Calculated properties

formula & case & theory & shortest bond from adsorbate O to surface Si [Å] \\
\hline
atomic O adsorbed on Si-terminated MnP-type RhSi(011) (axes b < a < c) precovered with 15.2 Si per nm² & 1.58 nm² cell & rev-vdW-DF2 & 1.70 \\